We ran r²SCAN on NaAlOS [Pmc21] and found that its cell volume per atom is 17.7 A^3/atom.

We ran r²SCAN on YPt2Sn2 [P4/nmm] and found that its unscreened free-carrier plasma energy ħω_p is 5.08 eV, its unscreened plasma energy (minimum over polarisation directions) is 4.95 eV, its energy of the lowest plasmon mode is 13.47 eV, its −ε′/ε″ (633 nm) is 0.29, its solar absorptance of an opaque sample is 43 % and its daylight transmittance of a 10 nm film is 35 %.